First-principles data

amorphous In-Ga-Zn oxide (In:Ga:Zn = 2:1:1), O atom (bonded to 3 In and 1 Ga; 2.91 Å from the defect) at interstitial H (charge -1; as a hydroxyl; nearest metals Zn at 2.4 Å, Ga at 2.9 Å, In at 2.9 Å, In at 2.9 Å and In at 3.0 Å); r2SCAN meta-GGA (remark: not checked against measurements; a learned potential made the glass; it may ionize in a larger cell; metals trap two of the electrons, and in HSE06 such forms are almost never as stable as charge +1; without the cell's charged background, about 0.2 eV higher per unit of positive charge; with the core hole its sign may differ); initial-state O 1s binding-energy shift (relative to its element's mean in the defect-free film) -0.22 eV; initial-state O 1s binding-energy shift (relative to the same atom without the defect) -0.18 eV
amorphous InGaZnO4 (cooled at 270 K/ps), O atom (bonded to 3 In and 1 Zn; 3.21 Å from the defect) at interstitial H (charge +1; as a hydroxyl; nearest metals In at 2.6 Å, In at 2.7 Å, In at 2.8 Å, Ga at 2.8 Å and Zn at 2.9 Å); r2SCAN meta-GGA (remark: not checked against measurements; a learned potential made the glass; includes a lasting rearrangement of the glass; without the cell's charged background, about 0.2 eV higher per unit of positive charge; with the core hole its sign may differ); initial-state O 1s binding-energy shift (relative to its element's mean in the defect-free film) 0.04 eV; initial-state O 1s binding-energy shift (relative to the same atom without the defect) 0.14 eV
Ga₂O₃ (amorphous), O atom (bonded to 3 Ga; 3.52 Å from the defect) at an O vacancy (charge +2; the missing O was bonded to 3 Ga; nearest metals Ga at 2.1 Å, Ga at 2.4 Å, Ga at 3.0 Å, Ga at 3.2 Å and Ga at 3.5 Å); r2SCAN meta-GGA (remark: not checked against measurements; a learned potential made the glass; the structure isn't a minimum in HSE06; includes a lasting rearrangement of the glass; without the cell's charged background, about 0.2 eV higher per unit of positive charge; with the core hole its sign may differ); initial-state O 1s binding-energy shift (relative to its element's mean in the defect-free film) 0.66 eV; initial-state O 1s binding-energy shift (relative to the same atom without the defect) 0.06 eV
amorphous In-Ga-Zn oxide (In:Ga:Zn = 1:3:6), O atom (bonded to 4 Zn; 3.51 Å from the defect) at interstitial H (charge -1; as a hydroxyl; nearest metals Zn at 2.4 Å, Zn at 2.4 Å, In at 2.6 Å, Zn at 2.7 Å and Zn at 2.7 Å); r2SCAN meta-GGA (remark: not checked against measurements; a learned potential made the glass; metals trap two of the electrons, and in HSE06 such forms are almost never as stable as charge +1; without the cell's charged background, about 0.2 eV higher per unit of positive charge; with the core hole its sign may differ); initial-state O 1s binding-energy shift (relative to its element's mean in the defect-free film) 0.02 eV; initial-state O 1s binding-energy shift (relative to the same atom without the defect) 0.07 eV
In-Ga-Zn oxide (amorphous, 1:3:2 metal atomic ratio), O atom (bonded to 2 Ga and 1 Zn; 3.95 Å from the defect) at an O vacancy holding one H (charge -1; as H on metal; the missing O was bonded to 3 Ga; nearest metals Ga at 1.4 Å, In at 2.1 Å, Zn at 2.4 Å, Ga at 3.3 Å and Ga at 3.4 Å); r2SCAN meta-GGA (remark: not checked against measurements; a learned potential made the glass; metals trap two of the electrons, and in HSE06 such forms are almost never as stable as charge +1; without the cell's charged background, about 0.2 eV higher per unit of positive charge; with the core hole its sign may differ); initial-state O 1s binding-energy shift (relative to its element's mean in the defect-free film) -0.34 eV; initial-state O 1s binding-energy shift (relative to the same atom without the defect) -0.61 eV
In-Ga-Zn oxide (amorphous, 3:1:2 metal atomic ratio), O atom (bonded to 1 In, 1 Ga and 2 Zn; to 2 In and 2 Zn without the defect; 3.64 Å from the defect) at an O vacancy holding two H (charge 0; as two H on metals; the missing O was bonded to 2 In and 1 Ga; nearest metals In at 1.8 Å, Ga at 2.1 Å, In at 2.4 Å, Ga at 3.1 Å and Zn at 3.4 Å); r2SCAN meta-GGA (remark: not checked against measurements; a learned potential made the glass; includes a lasting rearrangement of the glass; with the core hole its sign may differ); initial-state O 1s binding-energy shift (relative to its element's mean in the defect-free film) 0.18 eV; initial-state O 1s binding-energy shift (relative to the same atom without the defect) 0.11 eV
indium gallium oxide (amorphous, 1 In per 5 Ga), O atom (bonded to 2 In and 2 Ga; to 1 In and 2 Ga without the defect; 2.42 Å from the defect) at interstitial H (charge -1; as H on metal; nearest metals Ga at 1.7 Å, Ga at 1.8 Å, Ga at 2.3 Å, Ga at 2.8 Å and In at 3.3 Å); r2SCAN meta-GGA (remark: not checked against measurements; a learned potential made the glass; usually not the lowest form at this charge; without the cell's charged background, about 0.2 eV higher per unit of positive charge; with the core hole its sign may differ); initial-state O 1s binding-energy shift (relative to its element's mean in the defect-free film) -0.32 eV; initial-state O 1s binding-energy shift (relative to the same atom without the defect) -0.05 eV
amorphous In-Ga-Zn oxide (In:Ga:Zn = 1:1:4), O atom (bonded to 1 Ga and 3 Zn; 3.87 Å from the defect) at interstitial H (charge -1; as H on metal; nearest metals Zn at 1.6 Å, Zn at 1.7 Å, Zn at 2.9 Å, Ga at 3.2 Å and In at 3.5 Å); r2SCAN meta-GGA (remark: not checked against measurements; a learned potential made the glass; usually not the lowest form at this charge; includes a lasting rearrangement of the glass; without the cell's charged background, about 0.2 eV higher per unit of positive charge; with the core hole its sign may differ); initial-state O 1s binding-energy shift (relative to its element's mean in the defect-free film) 0.24 eV; initial-state O 1s binding-energy shift (relative to the same atom without the defect) -0.02 eV
amorphous In-Ga-Zn oxide (In:Ga:Zn = 2:1:2), O atom (bonded to 3 In and 1 Ga; 3.00 Å from the defect) at an O vacancy (charge +2; the missing O was bonded to 2 In, 1 Ga and 1 Zn; nearest metals Zn at 2.0 Å, Ga at 2.4 Å, In at 2.4 Å, In at 2.4 Å and Zn at 3.2 Å); r2SCAN meta-GGA (remark: not checked against measurements; a learned potential made the glass; includes a lasting rearrangement of the glass; without the cell's charged background, about 0.2 eV higher per unit of positive charge; with the core hole its sign may differ); initial-state O 1s binding-energy shift (relative to its element's mean in the defect-free film) 0.35 eV; initial-state O 1s binding-energy shift (relative to the same atom without the defect) 0.22 eV
Al₂O₃ on Si(001) with an interfacial SiO₂ layer, model's only O atom bonded to four Al in the amorphous Al2O3 in a stack; PBEsol on HSE06 geometries (remark: atoms' shifts narrowly missed their lab check; one small model of the interface; includes this model's interface dipole); initial-state O 1s binding-energy shift (relative to the mean line inside the amorphous SiO2 on the channel's upper face) -0.09 eV
indium gallium oxide (amorphous, 3 In per 1 Ga), O atom (of a hydroxyl; neighbours Ga at 1.90 Å (which has 3 O), In at 2.09 Å (6 O); H at 0.972 Å; 0.97 Å from the defect) at interstitial H (charge -1; as a hydroxyl; nearest metals Ga at 2.5 Å, In at 2.6 Å, In at 2.9 Å, Ga at 3.0 Å and In at 3.1 Å); r2SCAN meta-GGA (remark: not checked against measurements; a learned potential made the glass; metals trap two of the electrons, and in HSE06 such forms are almost never as stable as charge +1; without the cell's charged background, about 0.2 eV higher per unit of positive charge; with the core hole its sign may differ); initial-state O 1s binding-energy shift (relative to its element's mean in the defect-free film) 0.74 eV; initial-state O 1s binding-energy shift (relative to the same atom without the defect) 0.93 eV
In-Ga-Zn oxide (amorphous, 5:1:3 metal atomic ratio), O atom (bonded to 3 In and 1 Zn; 3.25 Å from the defect) at an O vacancy holding one H (charge +1; as H on metal; the missing O was bonded to 3 In and 1 Zn; nearest metals In at 1.9 Å, In at 2.5 Å, In at 2.5 Å, Zn at 2.6 Å and In at 3.3 Å); r2SCAN meta-GGA (remark: not checked against measurements; a learned potential made the glass; includes a lasting rearrangement of the glass; without the cell's charged background, about 0.2 eV higher per unit of positive charge; with the core hole its sign may differ); initial-state O 1s binding-energy shift (relative to its element's mean in the defect-free film) 0.22 eV; initial-state O 1s binding-energy shift (relative to the same atom without the defect) -0.04 eV
indium zinc oxide (amorphous, 1 In per 1 Zn), O atom (bonded to 3 In and 1 Zn; 3.07 Å from the defect) at an O vacancy holding two H (charge +2; as one H on metal and a hydroxyl; the missing O was bonded to 4 In; nearest metals In at 2.0 Å, In at 2.1 Å, In at 2.4 Å, In at 2.6 Å and In at 3.5 Å); r2SCAN meta-GGA (remark: not checked against measurements; a learned potential made the glass; without the cell's charged background, about 0.2 eV higher per unit of positive charge; with the core hole its sign may differ); initial-state O 1s binding-energy shift (relative to its element's mean in the defect-free film) 0.23 eV; initial-state O 1s binding-energy shift (relative to the same atom without the defect) 0.12 eV
In₂O₃ (amorphous), O atom (bonded to 3 In; to 4 In without the defect; 3.66 Å from the defect) at an O vacancy holding two H (charge +2; as one H on metal and a hydroxyl; the missing O was bonded to 4 In; nearest metals In at 2.1 Å, In at 2.5 Å, In at 2.8 Å, In at 2.9 Å and In at 3.5 Å); r2SCAN meta-GGA (remark: not checked against measurements; a learned potential made the glass; without the cell's charged background, about 0.2 eV higher per unit of positive charge; with the core hole its sign may differ); initial-state O 1s binding-energy shift (relative to its element's mean in the defect-free film) 0.40 eV; initial-state O 1s binding-energy shift (relative to the same atom without the defect) 0.34 eV
In-Ga-Zn oxide (amorphous, 1:1:2 metal atomic ratio), O atom (bonded to 1 Ga and 3 Zn; 3.00 Å from the defect) at interstitial H (charge -1; as a hydroxyl; nearest metals Zn at 2.5 Å, In at 2.6 Å, Zn at 2.6 Å, Zn at 2.9 Å and Zn at 3.0 Å); r2SCAN meta-GGA (remark: not checked against measurements; a learned potential made the glass; it may ionize in a larger cell; metals trap two of the electrons, and in HSE06 such forms are almost never as stable as charge +1; includes a lasting rearrangement of the glass; without the cell's charged background, about 0.2 eV higher per unit of positive charge; with the core hole its sign may differ); initial-state O 1s binding-energy shift (relative to its element's mean in the defect-free film) -0.08 eV; initial-state O 1s binding-energy shift (relative to the same atom without the defect) 0.09 eV
In-Ga-Zn oxide (amorphous, 4:2:3 metal atomic ratio), O atom (bonded to 4 In; 3.80 Å from the defect) at an O vacancy holding one H (charge -1; as H on metal; the missing O was bonded to 3 In and 1 Zn; nearest metals In at 1.9 Å, In at 2.2 Å, In at 2.2 Å, In at 2.4 Å and Zn at 2.9 Å); r2SCAN meta-GGA (remark: not checked against measurements; a learned potential made the glass; it may ionize in a larger cell; metals trap two of the electrons, and in HSE06 such forms are almost never as stable as charge +1; without the cell's charged background, about 0.2 eV higher per unit of positive charge; with the core hole its sign may differ); initial-state O 1s binding-energy shift (relative to its element's mean in the defect-free film) 0.19 eV; initial-state O 1s binding-energy shift (relative to the same atom without the defect) -0.41 eV